DFT results

hydroxylated wz-ZnO(0001) (5.6 μ-OH nm⁻²), surface O atom (bonded to H and Zn, and to Sn of the adsorbate; accepting an H bond from O, donating an H bond to O; 0.7 Å above the adsorbate-free surface's top heavy atom) beside the adsorbed product of the step O-Sn(iPr)(NMe2)2* + H2O → O-Sn(iPr)(NMe2)(OH)* + HNMe2 (earlier: Sn(iPr)(NMe2)3 binds at O-H and loses NMe2 as HNMe2), coverage 0.92 per nm²; r2SCAN ΔSCF on r2SCAN+rVV10 geometries (remark: its lab check passed, but had no case like this; the slab has an unscreened polarization field; the slab's own field lowers the top's lines by roughly 0.2 eV against the substrate's; the product may have lower forms); core-level O 1s binding energy (from the vacuum level of the adsorbate-free surface, calibrated to one measured line): 534.20 eV; core-level O 1s binding-energy shift (relative to the substrate's own line): 0.93 eV; initial-state part of the O 1s shift (relative to the substrate's own line): 0.01 eV
InN (#186), wurtzite structure, in shear on (0001) along [2-1-10], other stresses relaxed; r2SCAN; distance between the In-N neighbours that the load stretches most (at 17.5% shear strain): 2.189 Å; distance between the In-N neighbours that the load stretches most (at 21% shear strain): 2.197 Å; distance between the In-N neighbours that the load stretches most (at 24.5% shear strain): 2.205 Å; distance between the In-N neighbours that the load stretches most (at 28% shear strain): 2.213 Å; distance between the In-N neighbours that the load stretches most (at 29.8% shear strain): 2.217 Å; distance between the In-N neighbours that the load stretches most (at 31.5% shear strain): 2.221 Å
a-InZnO (In:Zn = 1:2), O atom (bonded to 2 In and 2 Zn; 3.84 Å from the defect) at interstitial H (charge -1; as a hydroxyl; nearest metals Zn at 2.3 Å, Zn at 2.4 Å, In at 2.8 Å, Zn at 3.0 Å and In at 3.0 Å); HSE06 on r2SCAN geometries (remark: such values missed their lab check; a learned potential made the glass; it may ionize in a larger cell; metals trap two of the electrons, and in HSE06 such forms are almost never as stable as charge +1; the sign means little, as η is near 1); quadrupole coupling C_Q of ¹⁷O: -2.23 MHz
ordered Hf₀.₅Zr₀.₅O₂ (#4), Auᵢ center, an ordered alloy; r2SCAN with HSE06 band edges (remark: a lower state may be missing; the carriers may be the host's own; such peaks were too low in GaN); emission peak if radiative (hole capture at charge -1): 1.94 eV
the reaction Ta(CH3)3Cl2* → Ta(CH2)(CH3)2Cl2* + H* on Al-terminated Al3Ta(110) precovered with 17.9 Ta per nm², 1.4 nm² cell; rev-vdW-DF2 (remark: this method missed its lab check on clean surfaces' barriers; it may split as it lands); activation barrier from the adsorbed reactant: 0.26 eV
one additional O atom incorporated in an amorphous Cu₅₀Ta₅₀ matrix, in one cell, at the highest saddle of the easiest endless path, with nearby atoms Cu 1.93, Ta 2.01, Ta 2.06, Ta 2.36 Å away, without zero-point energy; r2SCAN (remark: not checked against measurements; for H in metallic glasses such barriers are mostly above the measured ones; a learned potential made the glass); activation energy of permeation (per atom, from triplet O2 gas): -2.12 eV; activation energy of diffusion: 2.04 eV
amorphous SiO₂ with a surface OH density of 4.1 nm⁻², band of the antisymmetric C-H stretch of CH2 bonded to two C (mixed with the antisymmetric C-H stretch of CH2 bonded to C and Si; one mode per cell) at the reacting site before the step O-H* + O-Si(nPr)Cl2* → (O)2Si(nPr)Cl* + HCl (earlier: Si(nPr)Cl3 binds at O-H and loses Cl as HCl), 1.5 nm² cell; PBEsol (remark: one small patch, and a learned potential made the glass); mean length of the stretching bonds: 1.106 Å
Sc_Ti defect 1.0 Å beneath the Si-terminated (111) surface of C54-TiSi₂, axes a < b < c; r2SCAN+rVV10 on rescaled rev-vdW-DF2 geometries (remark: the same calculation in rev-vdW-DF2 missed its lab check on pure metals; the clean surface is partly reconstructed); substitution energy (Sc taken from solid Sc, Ti returned to solid Ti): 0.13 eV; segregation energy (from the like site 4.7 Å deep, negative if this site is favored): -0.65 eV
2H-AlN, Sc(Al)–V(Al) pair, charge -2, spin 1/2, about C1 symmetry, nucleus: N with 3 Al at 1.87 to 1.89 Å, with the most spin; r2SCAN on HSE06 geometries (remark: in a test radical the isotropic part was over 25% off the all-electron value); isotropic ¹⁴N hyperfine coupling a: 50.8 MHz; axial ¹⁴N hyperfine coupling b (A∥ = a + 2b): 35.9 MHz
baddeleyite-type HfO₂, Y(Hf)–Cuᵢ pair, charge +1, spin 1/2, about C1 symmetry, nucleus: O with 1 Cu at 1.90 Å, 2 Hf at 2.13 to 2.14 Å and 1 Y at 2.30 Å, 1.9 Å from the atom with the most spin; r2SCAN on HSE06 geometries; net spin on the atom (in its Voronoi cell): 0.105 electrons
one F atom replacing one O atom in amorphous In-Ga-Zn oxide (In:Ga:Zn atomic ratio 1:3:2), at an O site originally bonded to Ga at 1.89 Å, Zn at 1.99 Å, Zn at 1.99 Å, Zn at 2.00 Å; r2SCAN (remark: a learned potential made the glass; not checked against measurements; one site in one model; one of its charges may have a lower form; the ion has left its site, so it's more like an interstitial near a neutral vacancy; includes a lasting rearrangement of the glass); transition level below conduction band (+1/-1): -0.92 eV
a-InZnO (In:Zn = 1:1), O atom (bonded to 2 In and 2 Zn; 2.99 Å from the defect) at an O vacancy holding one H (charge +1; as H on metal; the missing O was bonded to 2 In and 2 Zn; nearest metals Zn at 1.9 Å, In at 2.1 Å, Zn at 2.6 Å, In at 3.0 Å and In at 3.6 Å); HSE06 on r2SCAN geometries (remark: such values missed their lab check; a learned potential made the glass); quadrupole coupling C_Q of ¹⁷O: 1.97 MHz
cubic Dy₂O₃, Crᵢ center; r2SCAN (remark: a lower state may be missing; 4f moments left out); local moment on the Cr atom (charge +4, in its PAW sphere): 1.71 μB; local moment on the Cr atom (charge +3, in its PAW sphere): 2.55 μB; local moment on the Cr atom (charge +2, in its PAW sphere): 3.21 μB; local moment on the Cr atom (charge +1, in its PAW sphere): 0.84 μB
a-GaZnO (Ga:Zn = 1:5), Zn atom (bonded to 4 O; 3.50 Å from the defect) at interstitial H (charge +1; as a hydroxyl; nearest metals Zn at 2.3 Å, Zn at 2.5 Å, Zn at 2.5 Å, Zn at 2.6 Å and Zn at 2.7 Å); HSE06 on r2SCAN geometries (remark: such values missed their lab check; a learned potential made the glass); quadrupole coupling C_Q of ⁶⁷Zn: -22.5 MHz
AlH(CH₃)₂Cl* + Cu* → AlH(CH₃)Cl* + Cu(CH₃)* on η2-CuAl(001) (axes b < c < a) with mixed Al/Cu termination; rev-vdW-DF2 (remark: this method missed its lab check; the saddle is only one stage's, and another may be higher; DFT didn't follow the whole path); activation barrier from the separately adsorbed reactants: 0.76 eV
tetragonal SrTiO3 (I4/mcm), Hg on Ti's site, net spin 0 μB at charge +2 and 1 μB at charge +1; DD-r2SCAN (remark: one charge is never the lowest (negative U); depends on the cell's size; may include a distortion of the host itself; from an extrapolated curve; such barriers missed their lab check, and real ones can be far lower); classical capture barrier from the configuration-coordinate curves (electron capture at charge +2): 0.27 eV